DFT results

- monoclinic Cu₂ZnSiTe₃S (space group Cm, #8): r²SCAN κL along the highest-κ direction at room temperature (r2SCAN, BTE) 6.44 W/(m K)
- sulvanite-type Cu3VTe4 (space group P-43m): r²SCAN κL along the highest-κ direction at room temperature (r2SCAN, BTE) 6.33 W/(m K)
- rhombohedral MgHgTeSe (space group R3m, #160): r²SCAN+rVV10 κL along the highest-κ direction at room temperature (r2SCAN, BTE) 1.93 W/(m K)
- monoclinic PbCu₂O₂ (space group C2/c, #15): r²SCAN κL along the highest-κ direction at room temperature (r2SCAN, BTE) 3.43 W/(m K)
- CaSnO3 (space group Pnma): r²SCAN κL along the highest-κ direction at room temperature (r2SCAN, BTE) 7.02 W/(m K)
- rhombohedral ScIn(BO₃)₂ (space group R3̄, #148): r²SCAN κL along the highest-κ direction at room temperature (r2SCAN, BTE) 14.70 W/(m K)
- CuIn2PSe2 (space group I-4m2): r²SCAN+rVV10 κL along the highest-κ direction at room temperature (r2SCAN, BTE) 10.35 W/(m K)
- monoclinic ScGaO₃ (space group C2/m, #12), temperature: 300: r²SCAN κL along the highest-κ direction at room temperature (r2SCAN, BTE) 32.81 W/(m K), average LTC at room temperature excluding isotope scattering, from r2SCAN Boltzmann transport calculations 22.65 W/(m K), four-phonon scattering fraction for heat-carrying modes at room temperature from the Boltzmann transport equation with r2SCAN 3.6 %, cutoff MFP giving half of the total lattice thermal conductivity at room temperature by the BTE with the r2SCAN meta-GGA 68.7 nm, κL along a at room temperature (BTE, r2SCAN) 16.13 W/(m K), lattice thermal cond. κ_latt ∥ b (T = 300 K, r2SCAN, Boltzmann eq.) 32.81 W/(m K)
- NdVO4 (space group I41/amd): r²SCAN κL along the highest-κ direction at room temperature (r2SCAN, BTE) 11.03 W/(m K), r2SCAN gain in phonon thermal conductivity at room temperature with all elements monoisotopic 0.72 %
- monoclinic Na₃Zn₂SbO₆ (space group C2/m, #12), temperature: 300: r²SCAN κL along the highest-κ direction at room temperature (r2SCAN, BTE) 5.70 W/(m K), average LTC at room temperature excluding isotope scattering, from r2SCAN Boltzmann transport calculations 5.15 W/(m K), four-phonon scattering fraction for heat-carrying modes at room temperature from the Boltzmann transport equation with r2SCAN 8.4 %, cutoff MFP giving half of the total lattice thermal conductivity at room temperature by the BTE with the r2SCAN meta-GGA 24.4 nm, κL along a at room temperature (BTE, r2SCAN) 5.69 W/(m K), lattice thermal cond. κ_latt ∥ b (T = 300 K, r2SCAN, Boltzmann eq.) 5.52 W/(m K)
- orthorhombic Ca₂MgAs₂ (space group Cmc2₁, #36): r²SCAN+rVV10 κL along the highest-κ direction at room temperature (r2SCAN, BTE) 4.01 W/(m K)
- hexagonal LiZnSb: r²SCAN κL along the highest-κ direction at room temperature (r2SCAN, BTE) 2.37 W/(m K)
- trigonal YSc₂N₃ (space group P3̄m1, #164): r²SCAN κL along the highest-κ direction at room temperature (r2SCAN, BTE) 16.41 W/(m K)
- orthorhombic YAlGeO₅ (space group Pbam, #55): r²SCAN κL along the highest-κ direction at room temperature (r2SCAN, BTE) 12.22 W/(m K)
- Ca2OS (space group Pmmn): r²SCAN κL along the highest-κ direction at room temperature (r2SCAN, BTE) 8.62 W/(m K)
- monoclinic Cu₂CdGeTe₃S (space group Cm, #8): r²SCAN κL along the highest-κ direction at room temperature (r2SCAN, BTE) 4.23 W/(m K), r2SCAN gain in phonon thermal conductivity at room temperature with all elements monoisotopic 1.1 %
- trigonal CaMg₂P₂ (space group P3̄m1, #164): r²SCAN κL along the highest-κ direction at room temperature (r2SCAN, BTE) 8.64 W/(m K)
- CdI2-type ZrSe₂: r²SCAN+rVV10 κL along the highest-κ direction at room temperature (r2SCAN, BTE) 11.03 W/(m K)
- orthorhombic Mg₂HgS₃ (space group Cmc2₁, #36), temperature: 300: r²SCAN+rVV10 κL along the highest-κ direction at room temperature (r2SCAN, BTE) 2.88 W/(m K), average LTC at room temperature excluding isotope scattering, from r2SCAN Boltzmann transport calculations 2.18 W/(m K), four-phonon scattering fraction for heat-carrying modes at room temperature from the Boltzmann transport equation with r2SCAN 27.3 %, cutoff MFP giving half of the total lattice thermal conductivity at room temperature by the BTE with the r2SCAN meta-GGA 9.7 nm, κL along a at room temperature (BTE, r2SCAN) 1.72 W/(m K), lattice thermal cond. κ_latt ∥ b (T = 300 K, r2SCAN, Boltzmann eq.) 1.83 W/(m K)
- orthorhombic MgCd₂Se₃ (space group Cmc2₁, #36), temperature: 300: r²SCAN+rVV10 κL along the highest-κ direction at room temperature (r2SCAN, BTE) 4.16 W/(m K), average LTC at room temperature excluding isotope scattering, from r2SCAN Boltzmann transport calculations 3.80 W/(m K), four-phonon scattering fraction for heat-carrying modes at room temperature from the Boltzmann transport equation with r2SCAN 22.2 %, cutoff MFP giving half of the total lattice thermal conductivity at room temperature by the BTE with the r2SCAN meta-GGA 126.7 nm, κL along a at room temperature (BTE, r2SCAN) 3.57 W/(m K), lattice thermal cond. κ_latt ∥ b (T = 300 K, r2SCAN, Boltzmann eq.) 3.51 W/(m K)
- ZnBeO2 (space group I-42d): r²SCAN κL along the highest-κ direction at room temperature (r2SCAN, BTE) 28.30 W/(m K)
- orthorhombic Mg₆Ge₂Si (space group Immm, #71): r²SCAN κL along the highest-κ direction at room temperature (r2SCAN, BTE) 7.11 W/(m K), r2SCAN gain in phonon thermal conductivity at room temperature with all elements monoisotopic 4.8 %
- monoclinic Cs₂Mg₃SnP₄ (space group Cm, #8): r²SCAN κL along the highest-κ direction at room temperature (r2SCAN, BTE) 3.46 W/(m K)
- pyrochlore Lu₂Sn₂O₇: r²SCAN κL along the highest-κ direction at room temperature (r2SCAN, BTE) 2.27 W/(m K)
- ZnSiAsP (space group I212121): r²SCAN κL along the highest-κ direction at room temperature (r2SCAN, BTE) 20.73 W/(m K)
- Be2SnGeP4 (space group I-4): r²SCAN κL along the highest-κ direction at room temperature (r2SCAN, BTE) 41.50 W/(m K)
- monoclinic Ag₂Ga₂SeS₃ (space group C2, #5): r²SCAN κL along the highest-κ direction at room temperature (r2SCAN, BTE) 0.85 W/(m K)
- monoclinic GaAl₂N₃ (space group Cm, #8): r²SCAN κL along the highest-κ direction at room temperature (r2SCAN, BTE) 156.20 W/(m K)
- rhombohedral CaMg₃(CO₃)₄ (space group R3̄, #148), temperature: 300: r²SCAN κL along the highest-κ direction at room temperature (r2SCAN, BTE) 7.34 W/(m K), average LTC at room temperature excluding isotope scattering, from r2SCAN Boltzmann transport calculations 7.01 W/(m K), four-phonon scattering fraction for heat-carrying modes at room temperature from the Boltzmann transport equation with r2SCAN 12.9 %, cutoff MFP giving half of the total lattice thermal conductivity at room temperature by the BTE with the r2SCAN meta-GGA 17.3 nm, κL along a at room temperature (BTE, r2SCAN) 7.34 W/(m K), lattice thermal cond. κ_latt ∥ b (T = 300 K, r2SCAN, Boltzmann eq.) 7.34 W/(m K)
- tetragonal CuHg₂AlTe₄ (space group I4̄, #82), temperature: 300: r²SCAN κL along the highest-κ direction at room temperature (r2SCAN, BTE) 1.26 W/(m K), average LTC at room temperature excluding isotope scattering, from r2SCAN Boltzmann transport calculations 1.19 W/(m K), four-phonon scattering fraction for heat-carrying modes at room temperature from the Boltzmann transport equation with r2SCAN 27.8 %, cutoff MFP giving half of the total lattice thermal conductivity at room temperature by the BTE with the r2SCAN meta-GGA 102.6 nm, κL along a at room temperature (BTE, r2SCAN) 1.15 W/(m K), lattice thermal cond. κ_latt ∥ b (T = 300 K, r2SCAN, Boltzmann eq.) 1.15 W/(m K)
- La3Sc2Ga3O12 (space group Ia-3d): r²SCAN κL along the highest-κ direction at room temperature (r2SCAN, BTE) 6.62 W/(m K)
- tetragonal PdS: r²SCAN κL along the highest-κ direction at room temperature (r2SCAN, BTE) 24.29 W/(m K)